Simulation summary

With optB88-vdW, we obtain for monoclinic InAlSb2 (Cm, monoclinic) (+1.5% biaxial strain parallel to (010), zero out-of-plane strain) (remark: doubtful: the gap is so narrow that the bands may be inverted) a reciprocal of the direction-averaged inverse hole effective mass of 0.058 mₑ. With PBEsol, we obtain for cubic NaMnF3 (Pm-3m, cubic) (remark: doubtful) a reciprocal of the direction-averaged inverse hole effective mass of 2.627 mₑ. With PBE, we obtain for orthorhombic HfZr3O8 (Amm2, orthorhombic) (biaxial ε∥ = -1%, (001) plane) (remark: doubtful) a reciprocal of the direction-averaged inverse hole effective mass of 1.261 mₑ. Calculations on Zr2S3Se (P3m1) with vdW-DF-C09 yield a reciprocal of the direction-averaged inverse hole effective mass of 0.296 mₑ. With r2SCAN, we obtain for monoclinic Al8P3As5 (Cm, monoclinic) (Cm ordering, 46% unlike pairs) a reciprocal of the direction-averaged inverse hole effective mass of 0.295 mₑ. Calculations on an isolated sheet of PtZrTiS6 with PBE yield a reciprocal of the direction-averaged inverse hole effective mass of 0.439 mₑ. With PBEsol, we obtain for rhombohedral Hf2ZrGe2O10 (R3m, rhombohedral) a reciprocal of the direction-averaged inverse hole effective mass of 1.548 mₑ. Calculations on monoclinic InYAl4N6 (Cm, monoclinic) with LDA (remark: doubtful) yield a reciprocal of the direction-averaged inverse hole effective mass of 1.743 mₑ.